compound & system & theory & remark & coverage-induced shift of the transition-state energy from its clean-surface value, both relative to the gas phase [eV] \\
\hline
the reaction Ru(dmbd)(CO)3* → Ru(CH3C(CH)C(CH2)CH3)(CO)3* + H* on Ru(0001) precovered with 7.5 CO per nm² & 1.59 nm² cell, dmbd: 2,3-dimethylbutadiene & optB88-vdW//rev-vdW-DF2 & the same calculation in rev-vdW-DF2 missed its lab check on clean surfaces' barriers; the barrier may be too high, as the path starts above the reactants' lowest state; only an estimate, as no saddle converged; it binds differently on the clean surface & 1.25 \\
reaction Mo((CH3)3CN)2Cl2* → Mo((CH3)3CN)2Cl* + Cl* on Mo(110) precovered with 3.4 C2H5 per nm² & slab cell with a surface area of 1.75 nm² & r2SCAN+rVV10//rev-vdW-DF2 & the same calculation in rev-vdW-DF2 missed its lab check on clean surfaces' barriers; the saddle has no imaginary mode on a rigid slab; the clean surface's value is doubtful & 1.61 \\
BH₃* + Cl* → BH₂* + HCl* over Ir(111) at an Cl precoverage of 7.8 per nm² & slab cell with a surface area of 1.03 nm² & rev-vdW-DF2 & this method missed its lab check on clean surfaces' barriers; the layer rearranges into a higher form than its reference, and a lower one may exist; the search may have missed a lower arrangement of the layer; it binds differently on the clean surface; the clean surface's value is doubtful; further bonds break past the saddle & 1.58 \\
the reaction chd* → cyclo[CH2CHCHCHCHCH]* + H* on Rh(111) precovered with 3.0 CH2CHCH2 per nm² & 1.01 nm² cell, chd: 1,3-cyclohexadiene & optB88-vdW//rev-vdW-DF2 & the same calculation in rev-vdW-DF2 missed its lab check on clean surfaces' barriers; the barrier may be too high, as the path starts above the reactants' lowest state; the layer rearranges into a higher form than its reference, and a lower one may exist; the clean surface's value is doubtful & 1.29 \\
Cu(acac)2* → Cu(acac)* + acac* step on θ-phase CuAl₂(001), Al-terminated, bearing 3.8 adsorbed CH₃ per nm² & 1.83 nm² cell, acac: acetylacetonate & rev-vdW-DF2 & this method missed its lab check on clean surfaces' barriers; the surface itself rearranges; the search may have missed a lower arrangement of the layer; the clean surface's value is doubtful & 0.07 \\
HCl* → Cl* + H* on mixed Al/Ir-terminated IrAl(110), Cl-precovered at 7.8 per nm² & slab cell with a surface area of 1.02 nm² & RPBE//rev-vdW-DF2 & the barrier may be too high, as the path starts above the reactants' lowest state; the layer rearranges into a higher form than its reference, and a lower one may exist; the clean surface's value is doubtful & 1.23 \\
the reaction Rh(C2H4)2* → Rh(C2H4)* + C2H4* on Al/Rh-terminated RhAl(110) precovered with 11.9 Al per nm² & 1.01 nm² cell & r2SCAN+rVV10//rev-vdW-DF2 & the same calculation in rev-vdW-DF2 missed its lab check on clean surfaces' barriers; it binds differently on the clean surface & -1.88 \\
the reaction AlH3(N(CH3)3)* → AlH2(N(CH3)3)* + H* on Al-terminated Al3Ta(110) precovered with 7.2 CH3 per nm² & 1.4 nm² cell & rev-vdW-DF2 & this method missed its lab check on clean surfaces' barriers; the layer has a lower arrangement that the search missed; only an estimate, as no saddle converged; the clean surface's value is doubtful & 0.42 \\
reaction Ni(CH2CHCH2)(Cp)* → Ni(cyclo[CCHCHCHCH])(CH2CHCH2)* + H* on Ni-terminated δ-Ni2Si(100) (axes b < a < c) precovered with 5.7 CH3 per nm² & slab cell with a surface area of 1.05 nm² & RPBE//rev-vdW-DF2 & the layer rearranges into a higher form than its reference, and a lower one may exist; the barrier may be too low, as DFT didn't follow the whole path; it binds differently on the clean surface & 1.25 \\
reaction Ti(CH3)Cl3* → TiCl3* + CH3* on Al-terminated γ-TiAl(110) precovered with 3.7 CH3CH(CH2)CH3 per nm² & slab cell with a surface area of 1.37 nm² & r2SCAN+rVV10//rev-vdW-DF2 & the same calculation in rev-vdW-DF2 missed its lab check on clean surfaces' barriers; the saddle has no imaginary mode on a rigid slab; the layer rearranges into a higher form than its reference, and a lower one may exist; may include a further rebuilding of the surface; the slab's lower magnetic state isn't used & 1.90 \\
reaction Pt(CH2CHCH2)2* → Pt(CH2CHCH2)* + CH2CHCH2* on Si-terminated PtSi(011) (axes b < a < c) precovered with 15.8 Si per nm² & slab cell with a surface area of 1.58 nm² & rev-vdW-DF2 & this method missed its lab check on clean surfaces' barriers; the barrier may be far too high, as the path may not begin at the reactant's lowest pose; the surface itself rearranges; the search may have missed a lower arrangement of the layer; it binds differently on the clean surface & 1.05 \\
the reaction ScI3* → ScI2* + I* on Al/Sc-terminated Al3Sc(111) precovered with 5.2 C2H5 per nm² & 1.16 nm² cell & RPBE//rev-vdW-DF2 & the layer rearranges into a higher form than its reference, and a lower one may exist; getting through the layer probably has a higher barrier; only an estimate, as no saddle converged; it binds differently on the clean surface & 3.60 \\
SiHCl₃* → SiHCl₂* + Cl* on Co/Si-terminated CoSi(100) with 0.6 iPr-dad per nm² & 1.56 nm² cell, iPr-dad: 1,4-diisopropyl-1,4-diazabutadiene & r2SCAN+rVV10//rev-vdW-DF2 & the same calculation in rev-vdW-DF2 missed its lab check on clean surfaces' barriers; the energy of spin polarization is rev-vdW-DF2's; the slab's lower magnetic state isn't used; the clean surface's value is doubtful; the clean surface's cell may differ in width & -0.25 \\
transfer of one hydrogen atom from Ni(CH₂CHCH₂)₂* to the surface, leaving Ni(CH₂CHCH₂)(CH₂CHCH)*, on Al/Ni-terminated NiAl(110) with Ni preadsorbed at an areal density of 22.4 nm⁻² & slab cell with a surface area of 0.94 nm² & r2SCAN+rVV10//rev-vdW-DF2 & the same calculation in rev-vdW-DF2 missed its lab check on clean surfaces' barriers; the surface itself rearranges; may include the slab's own magnetism; it binds differently on the clean surface & -2.07 \\
surface reaction SiH₄_ad → SiH₃_ad + H_ad on Si-terminated NbSi₂(10-12) in the presence of 16.3 coadsorbed F per nm² & slab cell with a surface area of 1.53 nm² & optB88-vdW//rev-vdW-DF2 & the same calculation in rev-vdW-DF2 missed its lab check on clean surfaces' barriers; the layer has a lower arrangement that the search missed; the surface itself rearranges; the layer rearranges into a higher form than its reference, and a lower one may exist; may include a further rebuilding of the surface; it binds differently on the clean surface & 2.00 \\
Si₂Cl₆* → 2 SiCl₃* on Si-terminated C54 TiSi₂(111) with 3.7 CH₃CH(CH₃)O/nm² preadsorbed & slab cell with a surface area of 1.36 nm² & r2SCAN+rVV10//rev-vdW-DF2 & the same calculation in rev-vdW-DF2 missed its lab check on clean surfaces' barriers; the barrier may be too high, as the path starts above the reactants' lowest state; the surface itself rearranges; the layer rearranges into a higher form than its reference, and a lower one may exist; only an estimate, as no saddle converged; the clean surface's value is doubtful & 0.78 \\
surface reaction SiH₃N(CH₃)₂_ad → SiH₂N(CH₃)₂_ad + H_ad on Si-terminated TaSi₂(10-12) in the presence of 6.5 coadsorbed I per nm² & slab cell with a surface area of 1.53 nm² & r2SCAN+rVV10//rev-vdW-DF2 & the same calculation in rev-vdW-DF2 missed its lab check on clean surfaces' barriers; the surface itself rearranges; the search may have missed a lower arrangement of the layer; it binds differently on the clean surface & 3.20 \\
reaction Co(tmeda)Cl2* → Co(CH3N(CH3)CH2CHN(CH3)CH3)Cl2* + H* on Si-terminated CoSi2(111) precovered with 8.1 Cl per nm² & 1.49 nm² cell, tmeda: tetramethylethylenediamine & optB88-vdW//rev-vdW-DF2 & the same calculation in rev-vdW-DF2 missed its lab check on clean surfaces' barriers; the barrier may be far too high, as the path may not begin at the reactant's lowest pose; the surface itself rearranges; the clean surface was searched harder than the layer; it binds differently on the clean surface; the clean surface's value is doubtful & 2.61 \\
dissociation of adsorbed Al(CH₃)₂Cl into Al(CH₃)₂* and Cl* on Al-terminated RuAl(100) bearing 2.5 acetylacetonate per nm² & 1.61 nm² cell, acac: acetylacetonate & optB88-vdW//rev-vdW-DF2 & the same calculation in rev-vdW-DF2 missed its lab check on clean surfaces' barriers; the saddle has no imaginary mode on a rigid slab; it binds differently on the clean surface; the clean surface's cell may differ in width & 0.38 \\
the reaction Ni(tmeda)Cl2* + H* → Ni(tmeda)Cl* + HCl* on Ni/Si-terminated NiSi(111) precovered with 2.6 H per nm² & 1.54 nm² cell, tmeda: tetramethylethylenediamine & rev-vdW-DF2 & this method missed its lab check on clean surfaces' barriers; it binds differently on the clean surface; the clean surface's cell may differ in width; the clean surface's value is doubtful & 1.01 \\
the reaction SiH4* → SiH3* + H* on Si-terminated NiSi2(111) precovered with 7.8 CO per nm² & 1.15 nm² cell & rev-vdW-DF2 & this method missed its lab check on clean surfaces' barriers; the layer has a lower arrangement that the search missed; counts from the reactant's rearranged layer; the top may be too high, as its layer is in a higher form than the reactant's; the layer is metastable; only an estimate, as no saddle converged; it binds differently on the clean surface & -0.30 \\
reaction H2* + Cl* → HCl* + H* on Ru/Si-terminated CsCl-type RuSi(110) precovered with 8.2 Cl per nm² & slab cell with a surface area of 0.97 nm² & RPBE//rev-vdW-DF2 & the layer has a lower arrangement that the search missed; the surface itself rearranges; the layer rearranges into a higher form than its reference, and a lower one may exist; the search may have missed a lower arrangement of the layer; it binds differently on the clean surface & 1.53 \\
SiHCl₃* dissociation to SiCl₃* + H* over Si-precovered, Si-terminated Mo₃Si(110) (8.9 adatoms/nm²) & slab cell with a surface area of 1.35 nm² & rev-vdW-DF2 & this method missed its lab check on clean surfaces' barriers; it binds differently on the clean surface; the clean surface's value is doubtful & 0.42 \\
reaction TiF₄* + Al* -> TiF₃* + AlF* on aluminum-terminated Al₃Ti(110) precovered with 17.1 Al/nm² & slab cell with a surface area of 1.4 nm² & RPBE//rev-vdW-DF2 & a structure isn't fully relaxed; the surface itself rearranges; the clean surface's value is doubtful; the barrier may be too low, as DFT didn't follow the whole path; DFT didn't follow the whole path; it binds differently on the clean surface; the top lies below the separated reactants or products & 0.89 \\
reaction MoH2Cp2* → MoH2(cyclo[CCHCHCHCH])(Cp)* + H* on Si-terminated tetragonal MoSi2(112) precovered with 7.3 H per nm² & slab cell with a surface area of 1.65 nm² & RPBE//rev-vdW-DF2 & the clean surface's value is doubtful & -0.02 \\
reaction IrCl(CO)3* → IrCl(CO)2* + CO* on Si-terminated IrSi(011) (axes b < a < c) precovered with 19.1 Ir per nm² & slab cell with a surface area of 1.57 nm² & rev-vdW-DF2 & this method missed its lab check on clean surfaces' barriers; the clean surface's value is doubtful & -0.62 \\